PET-OMat-S (machine-learned potential) run on Ta2WSi3 (Cmcm) (remark: without LO-TO splitting) finished: highest optical phonon frequency at Γ = 436 cm-1